1. MgSnSe2 (magnesium tin selenide) [R-3m, no. 166]: WC (remark: doubtful: it includes the strain energy of another functional's geometry) energy of formation -0.81 eV/atom
2. AlBNP [P3m1], at 10 GPa: M06-2X theoretical smallest direct gap 4.785 eV
3. CaSe3 [Pc], on the lattice of BaSe3: r2SCANh+SOC (remark: doubtful: it relaxed to a cell whose proportions differ from the given one's by over 8%) theoretical smallest direct gap 1.594 eV
4. stannite Cu2CdSiTe4 [I-42m], -1% uniaxial strain along [100]: DFT (PBEsol) theoretical smallest direct gap 0.382 eV
5. intermetallic ScAgGa2 [Fm-3m, no. 225]: r2SCAN meta-GGA density 6.895 g/cm³, mean distance to the nearest neighbour 2.838 Å, lattice constant a 6.554 Å, mean distance from the Ag site to its 6 nearest neighbours 2.838 Å
6. intermetallic ZrRh2Cu [P4/mmm, no. 123]: HSE06 hybrid DFT bulk modulus 197 GPa
7. HfZr3Cl8 [R3m]: BEEF-vdW elastic constant C33 30.49 GPa, elastic constant C44 4.40 GPa, highest zone-centre vibration of the computed cell 325.2 cm⁻¹, energy of mixing from ZrCl2 and HfCl2 in the R3m structure -0.342 meV/atom, Poisson's ratio (Hill average) 0.260
8. intermetallic TaRh2 [Cmcm, no. 63], -3.6% biaxial strain in the (010) plane, other dimensions held: SevenNet-l3i5 (machine-learned potential) (remark: without LO-TO splitting) top optical phonon 245 cm-1
9. Zn4HgS4Se [R3m, no. 160]: TASK mean electron mass 0.22 m_e
10. LiPd2In [Fm-3m]: DFT-LDA density of states within about 0.2 eV of the Fermi level 0.413 states/eV per atom, mean Fermi velocity 7.414 10⁵ m/s
11. intermetallic Ta4W [R-3m, no. 166], -4.5% uniaxial strain along [11-20]: r2SCAN+SOC density of states within about 0.2 eV of the Fermi level 1.018 states/eV per atom, energy relative to the unstrained cell 21.71 meV/atom, uniaxial stress, positive in tension -8.664 GPa
12. LaZr3 [Pmm2]: MACE-MPA-0 (machine-learned potential) energy of formation 0.14 eV/atom
13. LiSr2AgP2 (lithium strontium silver phosphide) [P-6m2, no. 187]: DFT (PBEsol) bulk modulus 56 GPa
14. dicesium plutonium hexachloride (Cs2PuCl6) [P-3m1, no. 164], +2.4% biaxial strain in the (11-20) plane: LDA+U net moment 0.44 μB/atom
15. Al3In3P2Sb4 [P3m1, no. 156], at 1.5 GPa: DFT-LDA volume 27.6 Å³/atom
16. intermetallic HfAuGa [F-43m, no. 216]: DFT-LDA theoretical band gap 0.64 eV